Calculated properties

| compound | space group | case | functional | remark | result |
|---|---|---|---|---|---|
| amorphous Si3N4 surface with 4.3 NH2 and 4.3 NH groups per nm² | - | surface N atom (bonded to 3 Si, and to Hf of the adsorbate; 1.5 Å below the adsorbate-free surface's top heavy atom) beside intact adsorbed Hf(OMe)4, coverage 0.86 × 10¹⁴ cm⁻² | r2SCAN on r2SCAN+rVV10 geometries | one small patch, and a learned potential made the glass; the surface is metastable, as it has a lower form | N Bader charge (ground state) -2.21 e; N Bader charge (core-hole state, incl. hole charge) -1.70 e |
| clean InP(110) slab | - | N atom (in C6H18HfN3; bonded to 2 C and Hf, and to In of the surface) of the adsorbed product of the step Hf(NMe2)4 → Hf(NMe2)3* + NMe2*, coverage 0.68 × 10¹⁴ cm⁻² | r2SCAN on r2SCAN+rVV10 geometries | the product may have lower forms | N Bader charge (ground state) -1.27 e; N Bader charge (core-hole state, incl. hole charge) -1.21 e; number of electrons gained by the adsorbate on core-hole formation from Bader analysis, which overestimates the charge transfer 0.29 |
| α-cristobalite SiO2(101) with 4.9 single silanols per nm² | - | N atom (in C16H41N4Nb; bonded to H, 2 C and Nb; donating an H bond to O; N-C 1.49 Å, N-Nb 2.38 Å) of reacted Nb(NtBu)(NEt2)3 (turned into C16H41N4Nb (with H2 from the slab, on O)), coverage 0.61 per nm² | r2SCAN on r2SCAN+rVV10 geometries | other products may be lower | N Bader charge (ground state) -1.18 e; N Bader charge (core-hole state, incl. hole charge) -1.20 e; number of electrons gained by the adsorbate on core-hole formation from Bader analysis, which overestimates the charge transfer 0.08 |
| wurtzite AlN | - | Pt atom occupying an Al lattice site, charge state -3 | DFT-r2SCAN | - | Bader charge of one N atom 2.1 Å from the defect center -2.10 e; Bader charge of one N atom 2.2 Å from the defect center -2.17 e; Bader charge of one Al atom 2.4 Å from the defect center 2.40 e; N Bader charge averaged over 2 atoms located 2.5 Å from the center of the defect -2.26 e; Al Bader charge averaged over 2 atoms located 2.7 Å from the center of the defect 2.40 e; Al Bader charge averaged over 2 atoms located 3.0 Å from the center of the defect 2.40 e |
| wurtzite GaN | P63mc, hexagonal | P–F complex (P_N–F_i), charge state -1 | DFT-r2SCAN | - | Bader charge of one N atom 3.6 Å from the defect center -1.62 e; Bader charge of one Ga atom 3.9 Å from the defect center 1.62 e; Bader charge of one N atom 4.1 Å from the defect center -1.61 e |
| hydroxylated (-111) surface of monoclinic HfO2 with 2.3 terminal and 2.3 bridging OH groups per nm² | - | N atom (in C6H18HfN3O3; bonded to 2 C and Hf) of the adsorbed product of the step O-Hf(NMe2)3* + O3 → O-Hf(NMe2)2(NMeCH2-OOOH)* (earlier: Hf(NMe2)4 binds at O-H and loses NMe2 as HNMe2), coverage 0.76 × 10¹⁴ cm⁻² | r2SCAN on r2SCAN+rVV10 geometries | the product may have lower forms | N Bader charge (ground state) -1.30 e; N Bader charge (core-hole state, incl. hole charge) -1.20 e; number of electrons gained by the adsorbate on core-hole formation from Bader analysis, which overestimates the charge transfer 0.19 |
| alpha-Al2O3 | R-3c, rhombohedral | N interstitial, charge +3, atom: N with 3 O at 1.42 to 1.46 Å and 2 Al at 2.19 to 2.29 Å, part of the defect | DFT-r2SCAN | metastable, as the same atoms form a lower defect | net Bader charge on N in the ground state 0.39 e |
| bare Rh(111) | - | N atom (in C6H18N3Sn; bonded to 2 C and Sn) of reacted Sn(NMe2)4 (split into C6H18N3Sn (on Rh) and C2H6N (on Rh)), coverage 1.01 per nm² | r2SCAN on r2SCAN+rVV10 geometries | other products may be lower; the hole is probably overscreened in this small cell; a charge-transfer final state, so the main line may lie higher | N Bader charge (core-hole state, incl. hole charge) -1.18 e; number of electrons gained by the adsorbate on core-hole formation from Bader analysis, which overestimates the charge transfer 0.80 |
| TiN(001)/a-SiO2/TiN(001) (+1.7 O/nm²) | - | N atom (bonded to 6 Ti at 2.09 to 2.13 Å; 4.2 Å into the electrode from the electrode's outer plane) in a stack | DFT-r2SCAN | one small model of the interface | N Bader charge (ground state) -1.84 e |
| 4H-SiC | - | C–N complex (C_Si–N_C), 4H polytype, charge +1, on the Si site with 4 C at 1.88 to 1.89 Å and the C site with 4 Si at 1.88 to 1.90 Å, atom: N with 3 Si at 1.78 Å, part of the defect | DFT-r2SCAN | - | net Bader charge on N in the ground state -2.24 e |
| Ru(0001) with a quarter monolayer of atomic oxygen adsorbed at hcp hollows in a (2×2) arrangement | - | N atom (in C6H18HfN3; bonded to 2 C and Hf; one of 2 alike) of the adsorbed product of the step Hf(NMe2)4 → Hf(NMe2)3* + NMe2*, coverage 0.99 × 10¹⁴ cm⁻² | r2SCAN on r2SCAN+rVV10 geometries | the product may have lower forms | N Bader charge (ground state) -1.27 e; CLS_max − CLS_min for N 1s over like atoms (initial state) 0.11 eV |
| H/Si0.5Ge0.5(100)-(2×1) with two H per dimer, one on each atom | - | N atom (in C5H9N2, which has no bond to the surface; bonded to 3 C; one of 2 alike) of reacted 1,3-dimethylimidazol-2-ylidene (turned into C5H9N2 (with H from the slab, with no bond to the surface)), coverage 0.82 × 10¹⁴ cm⁻² | r2SCAN on r2SCAN+rVV10 geometries | one random arrangement of the alloy; other products may be lower | N Bader charge (ground state) -1.32 e |
| pair of (001) TiN electrodes separated by amorphous HfO2 and amorphous SiO2 (stack enriched in O by 1.7 atoms/nm²) | - | N atom (bonded to 5 Ti at 2.07 to 2.19 Å and 1 La at 2.85 Å; bonded to the added La; in the electrode's outer plane against the amorphous HfO2) at La on Hf's site (2.9 Å into the amorphous HfO2 from the electrode's outer plane) in a stack | DFT-r2SCAN | one small model of the interface; includes a wider rearrangement of the stack | N Bader charge (ground state) -1.76 e |
| bare Mo(110) slab | - | N atom (bonded to O, and to 3 Mo of the surface) of intact adsorbed NO, coverage 0.89 × 10¹⁴ cm⁻² | r2SCAN on r2SCAN+rVV10 geometries | - | N Bader charge (ground state) -0.74 e; N Bader charge (core-hole state, incl. hole charge) -0.76 e; number of electrons gained by the adsorbate on core-hole formation from Bader analysis, which overestimates the charge transfer 0.87 |
| rutile SnO2 | P42/mnm | N on O's site next to a vacancy of O, charge +1, atom: N with 3 Sn at 1.99 to 2.10 Å, part of the defect | DFT-r2SCAN | - | net Bader charge on N in the ground state -1.50 e |
| amorphous InGaZnO4 with 6.9 OH per nm² | - | N atom (bonded to 2 C and Zr, and to Ga of the surface; N-C 1.47 to 1.48 Å, N-Zr 2.26 Å, N-surface Ga 2.07 Å) of intact adsorbed ZrCp(NMe2)3, coverage 0.86 per nm² | r2SCAN on r2SCAN+rVV10 geometries | one small patch, and a learned potential made the glass; the surface is metastable, as it has a lower form; at best metastable, as a reacted form is lower | N Bader charge (ground state) -1.28 e; N Bader charge (core-hole state, incl. hole charge) -1.21 e; number of electrons gained by the adsorbate on core-hole formation from Bader analysis, which overestimates the charge transfer 0.23 |
| dimerized Si(100) (2×1) with a monolayer of H, one on each dimer atom | - | N atom (in C10H24MoN3; bonded to 2 C and Mo) of the adsorbed product of the step Si-H* + Mo(NtBu)2(NMe2)2 → Si-Mo(NtBu)2(NMe2)* + HNMe2, coverage 0.85 × 10¹⁴ cm⁻² | r2SCAN on r2SCAN+rVV10 geometries | the product may have lower forms | N Bader charge (ground state) -1.20 e; N Bader charge (core-hole state, incl. hole charge) -1.16 e; number of electrons gained by the adsorbate on core-hole formation from Bader analysis, which overestimates the charge transfer 0.31 |
| bare W(110) slab | - | N atom (in C2H6N; bonded to 2 C, and to 2 W of the surface) of the adsorbed product of the step SiMe3* → SiMe2* + Me* (earlier: SiMe3(NMe2) dissociates at its bond to NMe2), coverage 0.88 × 10¹⁴ cm⁻² | r2SCAN on r2SCAN+rVV10 geometries | the product may have lower forms | N Bader charge (ground state) -1.23 e; N Bader charge (core-hole state, incl. hole charge) -1.21 e; number of electrons gained by the adsorbate on core-hole formation from Bader analysis, which overestimates the charge transfer 0.58 |
| clean TiN(100) slab | - | N atom (in C2H6N; bonded to 2 C, and to Ti of the surface) of reacted Sn(NMe2)4 (split into C6H18N3Sn (on Ti) and C2H6N (on Ti)), coverage 0.86 × 10¹⁴ cm⁻² | r2SCAN on r2SCAN+rVV10 geometries | other products may be lower | N Bader charge (ground state) -1.23 e; N Bader charge (core-hole state, incl. hole charge) -1.19 e; number of electrons gained by the adsorbate on core-hole formation from Bader analysis, which overestimates the charge transfer 0.54 |
| bixbyite In2O3 | Ia-3, cubic | Ga–N complex (Ga_In–N_O), charge -1, on the In site with 6 O at 2.18 Å, atom: N with 1 Ga at 1.98 Å and 3 In at 2.11 to 2.17 Å, part of the defect | DFT-r2SCAN | - | net Bader charge on N in the ground state -1.51 e |
| sinoite (Si2N2O) | - | F–vacancy complex (F_O–V_N), charge -2, atom: N with 3 Si at 1.68 to 1.91 Å, 2.5 Å from the defect | DFT-r2SCAN | - | net Bader charge on N in the ground state -2.28 e; change in N Bader charge relative to the perfect crystal 0.03 e |
| Ge(100)-p(2×2) (clean, buckled dimers) | - | N atom (bonded to 2 C, and to Ge of the surface) of intact adsorbed pyridine, coverage 0.78 × 10¹⁴ cm⁻² | r2SCAN on r2SCAN+rVV10 geometries | less sure, as electrons probably drifted into a level that the hole pulls down | N Bader charge (core-hole state, incl. hole charge) -1.25 e; number of electrons gained by the adsorbate on core-hole formation from Bader analysis, which overestimates the charge transfer 0.50 |
| bare Cu(111) slab | - | N atom (bonded to H, N and C) of intact adsorbed benzotriazole, coverage 1.14 × 10¹⁴ cm⁻² | r2SCAN on r2SCAN+rVV10 geometries | - | N Bader charge (ground state) -0.87 e; N Bader charge (core-hole state, incl. hole charge) -1.01 e; number of electrons gained by the adsorbate on core-hole formation from Bader analysis, which overestimates the charge transfer 0.92 |
| baddeleyite (ZrO2) | - | Al–N complex (Al_Zr–N_O), charge +2, on the O site with 3 Zr at 2.05 to 2.16 Å, atom: N with 2 O at 1.42 to 1.46 Å, 1 Al at 1.90 Å and 1 Zr at 2.45 Å, part of the defect | DFT-r2SCAN | - | net Bader charge on N in the ground state -0.32 e |
| clean GaAs(110) slab | - | N atom (in C6H18HfN3; bonded to 2 C and Hf; one of 2 alike) of the adsorbed product of the step Hf(NMe2)4 → Hf(NMe2)3* + NMe2*, coverage 0.74 × 10¹⁴ cm⁻² | r2SCAN on r2SCAN+rVV10 geometries | the product may have lower forms | N Bader charge (ground state) -1.27 e; N Bader charge (core-hole state, incl. hole charge) -1.20 e; number of electrons gained by the adsorbate on core-hole formation from Bader analysis, which overestimates the charge transfer 0.26 |